DFT results

| Crystal | Case | Method | Remark | Result |
|---|---|---|---|---|
| amorphous SiO2 surface bearing 1.4 free OH groups per square nanometer | etch step (*O)3Si(OH) + HF(g) → (*O)2SiF(OH) + *OH (HF breaking the Si-O back bond), surface Si with pre-reaction bonds to O of 1.62, 1.63, 1.65 and 1.66 Å, of which the 1.66 Å one breaks, lateral cell area 1.45 nm² | r²SCAN+rVV10 | this method missed its lab check on barriers; one patch of a glass that a learned potential made; one site of one small amorphous model; the surface is metastable, as it has a lower form | E(TS) − E(adsorbed reactants) 0.68 eV; E(TS) − E(separated reactants) 0.25 eV; Ea (reverse) 2.27 eV |
| hydrogen-passivated silicon (110) surface | reaction SiH4(g) + H* → SiH3* + H2(g) (exchange with a surface group; the molecule's Si atom gives one of its own H atoms to the leaving group, and takes the surface's) at a surface Si atom, in-plane supercell area 1.25 nm² | ωB97M-V//r²SCAN+rVV10 with a CCSD(T) cluster correction | not checked against measurements | surface reaction barrier from the adsorbed reactant, E_act 2.54 eV; apparent activation energy (TS relative to the separated reactants) 2.38 eV; Eb,rev referenced to the adsorbed products 2.45 eV; ΔE‡_overall, largest rise from any state to a subsequent one, desorption step included 2.54 eV |